Computed values

## LaBiO2Te(100) surface (space group I4mm, tetragonal), 8.1 Å film
hybrid DFT (HSE06) results
VBM depth below vacuum: 4.2 eV